Calculated properties

crystal, method, remark, adsorption energy E_ads (negative = bound) [eV], "formation energy referenced to gas-phase CH4, H2O and H2 [eV]"
CH2CHOH on Ru(0001), RPBE//rev-vdW-DF2, the same calculation in rev-vdW-DF2 missed its lab check, -0.42, 2.74